DFT results

Q: What does DFT-r2SCAN give for Pt on Co's site near Co on Si's site in CoSi2 in Fm-3m?
A: The distance from the Pt defect atom to the nearest Co site of the perfect lattice is 0.01 Å.